1. zinc-blende gallium monoarsenide (F-43m, no. 216), pair made of a N dopant on an As site and Ga on the As site (N$_{\mathrm{As}}$–Ga$_{\mathrm{As}}$), charge 0, spin 1, about Cs symmetry, nucleus: As with 4 Ga at 2.44 to 2.56 Å, 3.81 Å from the atom with the most spin, mean of 2 alike: HSE (remark: the ground state is unsure) ⁷⁵As NQCC 17.6 MHz, quadrupole asymmetry parameter 0.33, net spin within the atom's Voronoi cell 0.036 electrons, s-orbital spin population in the atom's PAW sphere 0.003 electrons, N$_p$↑ − N$_p$↓ in the atom's PAW sphere 0.018 electrons